DFT results

crystal; symmetry; system; theory; remark; result
VNi₃; P6₃/mmc, hexagonal; -; r2SCAN-L; -; average DOS within approximately ±0.2 eV of the Fermi level 0.860 states/eV per atom
Hf₂ZrIn₃; Cmmm, orthorhombic; -; SOGGA; -; average DOS within approximately ±0.2 eV of the Fermi level 0.673 states/eV per atom
TaNb₆Mo₂; C2/m, monoclinic; (100) face, 19.5 Å thick film; r2SCAN+SOC; -; average DOS within approximately ±0.2 eV of the Fermi level 1.014 states/eV per atom
Hf2IrPd; -; (001) film, about 9 Å thick (on the ordered crystal's own axes), with Rh for the outermost Ir; GGA-PBEsol; -; average DOS within approximately ±0.2 eV of the Fermi level 0.727 states/eV per atom
IrB; P-6m2, hexagonal; (11-20) face, 4.5 Å thick film; HSE; -; average DOS within approximately ±0.2 eV of the Fermi level 0.381 states/eV per atom
Mn2Fe3Pd; C2/m; -; GGA-PBEsol; doubtful; "average DOS within approximately ±0.2 eV of the Fermi level 1.154 states/eV per atom; spin polarization near EF 0.33 %; shear modulus (VRH average) 120.8 GPa; modulus of elasticity (Hill average) 295.3 GPa; highest spin moment of any atom 2.002 μ_B; Poisson's ratio (Hill) 0.222"
fluorite PaO₂; -; -; r²SCAN; -; "average DOS within approximately ±0.2 eV of the Fermi level 0.762 states/eV per atom; average electron speed at the Fermi level 2.242 10⁵ m/s"
Sr2Ni2As2N; C2/m; (010) surface, 9.9 Å film; HSEsol; -; average DOS within approximately ±0.2 eV of the Fermi level 0.315 states/eV per atom
YPdAl; Pnma; (001) surface, 3.8 Å film; r2SCAN+D3(BJ)-ATM; -; average DOS within approximately ±0.2 eV of the Fermi level 0.779 states/eV per atom
PdCu₈; I4/mmm, tetragonal; (100) face, 15.3 Å thick film; HISS; doubtful; average DOS within approximately ±0.2 eV of the Fermi level 0.256 states/eV per atom
MoPd₁₂; Im-3, cubic; (001) face, 11.0 Å thick film; HSE; -; average DOS within approximately ±0.2 eV of the Fermi level 0.450 states/eV per atom
CuAl₅; Pmmm, orthorhombic; (110) face, 11.2 Å thick film; HSE; doubtful; average DOS within approximately ±0.2 eV of the Fermi level 0.347 states/eV per atom
BaPd₂Ge; R-3m, rhombohedral; (11-20) face, 4.4 Å thick film; r²SCAN; -; average DOS within approximately ±0.2 eV of the Fermi level 0.282 states/eV per atom
NbMo; P4/nmm, tetragonal; (100) face, 9.0 Å thick film; HSEsol; doubtful; average DOS within approximately ±0.2 eV of the Fermi level 0.719 states/eV per atom
Sr₂GaSbP; P2₁/m, monoclinic; -; HSE; -; average DOS within approximately ±0.2 eV of the Fermi level 0.327 states/eV per atom
Ca₂LaAg₂Ge₂; -; (11-20) slab, thickness ≈ 11 Å, indices referred to the ordered cell, Li substituted for the outermost Ag; r²SCAN; -; average DOS within approximately ±0.2 eV of the Fermi level 0.418 states/eV per atom